Simulation summary

| crystal | system | theory | result |
|---|---|---|---|
| gaseous SnF4(NCMe)⁻ | doublet, in loosely held pieces, anion of: (acetonitrile)tetrafluorotin | ωB97X-D3(BJ) | shortest Sn–F interatomic distance 1.955 Å; interatomic distance d(Sn-N) 6.357 Å |
| gaseous SnF4(NCMe)⁺ | doublet, rearranged, cation of: (acetonitrile)tetrafluorotin | ωB97X-D3(BJ) | shortest Sn–F interatomic distance 1.857 Å; interatomic distance d(Sn-N) 2.097 Å |
| gaseous SnF4(CO)⁻ | doublet, in loosely held pieces, anion of: carbonyltetrafluorotin | ωB97X-D3(BJ) | shortest Sn–F interatomic distance 1.951 Å; interatomic distance d(Sn-C) 3.909 Å |